Computed values

| Compound | Space group | Case | Theory | Remark | Result |
|---|---|---|---|---|---|
| α-Al2O3 | - | defect pair of a Ca substitutional on Al and an Al vacancy defect, charge state -2 | r2SCAN | such values missed their lab check, which had only other elements | Al 2p binding energy shift relative to defect-free bulk in the initial-state approximation (single atom 0.9 Å from the defect centre) -0.99 eV; Al 2p binding energy shift relative to defect-free bulk in the initial-state approximation (single atom 5.0 Å from the defect centre) 0.11 eV |
| wurtzite AlN | P63mc | Ge on Al's site next to Zr on Al's site, charge 0 | r2SCAN | such values missed their lab check, which had only other elements | initial-state Al 2p core-level binding-energy shift relative to the perfect crystal, averaged over 2 atoms 2.8 Å from the defect center 0.17 eV; Al 2p binding energy shift relative to defect-free bulk in the initial-state approximation (single atom 2.9 Å from the defect centre) -0.27 eV; initial-state Al 2p core-level binding-energy shift relative to the perfect crystal, averaged over 2 atoms 3.4 Å from the defect center 0.20 eV; Al 2p binding energy shift relative to defect-free bulk in the initial-state approximation (single atom 3.7 Å from the defect centre) -0.08 eV; Al 2p binding energy shift relative to defect-free bulk in the initial-state approximation (single atom 3.9 Å from the defect centre) -0.09 eV |